compound; symmetry; system; method; result
Sr2K2AsPO8; Amm2, orthorhombic; -; r2SCAN meta-GGA; formation enthalpy -2.6 eV per atom
Al2Ir; Pmmm, orthorhombic; -; r2SCAN-L; electronic density of states near the Fermi level (within about 0.2 eV) 0.322 states/eV per atom
Ga2BP3; P3m1, trigonal; -; DFT-LDA; lowest ω_opt(Γ) (< 0 if imaginary) 75.47 cm-1
β-molybdenum digermanide; -; -0.8% uniaxial strain along [001]; r2SCAN meta-GGA; "electronic density of states near the Fermi level (within about 0.2 eV) 0.138 states/eV per atom; energy difference ΔE with respect to the unstrained lattice 0.990 meV per atom; uniaxial normal stress (compression negative) -2.872 GPa"